DFT results

Crystal, Symmetry, Theory, Longitudinal speed of sound in a polycrystal [km/s], Transverse speed of sound in a polycrystal [km/s], Elastic Debye temperature [K], observed
GaSb, -, PET-OMat-S (machine-learned potential), 4.028, 2.391, 253.7, "longitudinal speed of sound 4.3 km/s, transverse speed of sound 2.52 km/s, Debye temperature 266 K"
3C-SiC, -, DFT (LDA), 12.26, 7.793, 1181, "longitudinal speed of sound 11.2 km/s (cubic), Debye temperature 1200 K (3C, quoted as acoustic-phonon Debye temperature, approximate); SiC (phase not stated): transverse speed of sound 7.57 km/s (typical polycrystalline ceramic, density 3.16 g/cm3)"
cubic BaTiO3, Pm-3m, PET-OMAD-S+D3(BJ) (machine-learned potential), 7.290, 4.320, 617.2, "BaTiO3 (P4mm): longitudinal speed of sound 5.5 km/s (sample density 5.6 g/cm3), transverse speed of sound 3.03 km/s (density 5.5 g/cm3)"
half-Heusler ScAuSn, F-43m, PET-OMat-S (machine-learned potential), 4.011, 2.139, 250.1, -